Calculated properties

## Na2PtGe (Cmcm)
r²SCAN results
formation enthalpy: -0.30 eV atom⁻¹

## triclinic Sn2TaO2F5 (P-1, no. 2)
r2SCAN+rVV10 results
formation enthalpy: -2.70 eV atom⁻¹

## cubic LiLuSn (F-43m, no. 216), no spin
r²SCAN results
formation enthalpy: -0.44 eV atom⁻¹

## SrFe2Ge2 (Pmmn)
r²SCAN results
formation enthalpy: -0.26 eV atom⁻¹

## cubic antiperovskite Ca3PN
r²SCAN results
formation enthalpy: -1.22 eV atom⁻¹

## cubic GdAu (Pm-3m, no. 221)
r²SCAN results
formation enthalpy: -0.84 eV atom⁻¹

## tetragonal Cu2Cd3Se4 (P-42m, no. 111)
r2SCAN+rVV10 results
formation enthalpy: -0.43 eV atom⁻¹

## monoclinic Zn2MnO3 (Cm, no. 8)
r2SCAN+U results
formation enthalpy: -1.78 eV atom⁻¹

## chalcopyrite MgSiP2
GGA-PBE results
formation enthalpy: -0.45 eV atom⁻¹

## orthorhombic FePdIr2O6 (Cmmm, no. 65)
r2SCAN+U results
formation enthalpy: -0.99 eV atom⁻¹

## trigonal YCdSbTe (P3m1, no. 156)
HSE results
formation enthalpy: -0.95 eV atom⁻¹

## orthorhombic RaCuScSe3 (Cmcm, no. 63)
HSE results
formation enthalpy: -1.67 eV atom⁻¹

## orthorhombic BiCl2F (Pnma, no. 62)
r2SCAN+D4 results
formation enthalpy: -1.67 eV atom⁻¹

## cubic YbLu2O4 (Fd-3m, no. 227)
r²SCAN results
formation enthalpy: -3.64 eV atom⁻¹

## monoclinic Li2Mn3GaO8 (C2/m, no. 12)
r2SCAN+U results
formation enthalpy: -2.10 eV atom⁻¹

## tetragonal ZnW2O6 (P4_2/mnm, no. 136)
r²SCAN results
formation enthalpy: -2.09 eV atom⁻¹

## monoclinic Fe9Si3O16 (Pm, no. 6)
r2SCAN+U results
formation enthalpy: -2.04 eV atom⁻¹

## orthorhombic LaWN3 (C222_1, no. 20)
r²SCAN results
formation enthalpy: -0.97 eV atom⁻¹

## tetragonal AgLa2O4 (I4/mmm, no. 139)
HSE results
formation enthalpy: -2.52 eV atom⁻¹

## rhombohedral Zr3N2Se2Br2 (R-3m, no. 166)
r2SCAN+rVV10 results
formation enthalpy: -1.81 eV atom⁻¹

## Co3PdH (Pm-3m)
r²SCAN results
formation enthalpy: 0.10 eV atom⁻¹

## trigonal Th3Cu4Sn2 (P-3m1, no. 164)
r²SCAN results
formation enthalpy: -0.36 eV atom⁻¹

## hexagonal BaCo2Ga6Al3 (P6/mmm, no. 191)
r²SCAN results
formation enthalpy: -0.39 eV atom⁻¹

## scheelite HfGeO4
r²SCAN results
formation enthalpy: -2.84 eV atom⁻¹

## hexagonal TbAuGe (P6_3mc, no. 186)
GGA-PBE results
formation enthalpy: -0.85 eV atom⁻¹

## AgAuSe (Imma)
HSE results
formation enthalpy: -0.08 eV atom⁻¹

## tetragonal RbClF4 (I4/mcm, no. 140)
r²SCAN results
formation enthalpy: -1.54 eV atom⁻¹

## tetragonal ZrSiSe (P4/nmm, no. 129)
r2SCAN+rVV10 results
formation enthalpy: -1.24 eV atom⁻¹

## cubic LiCoBe4 (F-43m, no. 216), no spin
r²SCAN results
formation enthalpy: 0.02 eV atom⁻¹

## orthorhombic CaGd2TlN (Imma, no. 74)
r²SCAN results
formation enthalpy: -0.98 eV atom⁻¹

## rhombohedral KVF3 (R-3m, no. 166)
r2SCAN+U results
formation enthalpy: -3.04 eV atom⁻¹

## rhombohedral GeSbH4Cl3 (R3m, no. 160)
r2SCAN+D4 results
formation enthalpy: -0.39 eV atom⁻¹